First-principles data

r2SCAN gives O_i at a perfect screw dislocation on the basal plane of GaN (P6_3mc, no. 186) (Burgers vector 1/3⟨11-20⟩, line along ⟨11-20⟩, core structure: shuffle set, in the middle of a six-membered ring, one defect per 12.7 Å of line) a shortest interatomic distance to O at the core in charge state 0 of 1.87 Å, a Loewdin partial charge of the oxygen atom at the dislocation core, for overall defect charge 0 of -0.70 e, a core-centre distance of the minimum-energy site, charge 0 of 1.6 Å and a ΔV/V (Voronoi) of its most favorable site in the clean core (q = 0) of 0.7 %.